In the lab, SrMoO4 (I41/a) shows a formation enthalpy of -1561.1 kJ/mol (298 K). We ran HSE on SrMoO4 (P21/c) and found that its formation energy is -2.5 eV/atom.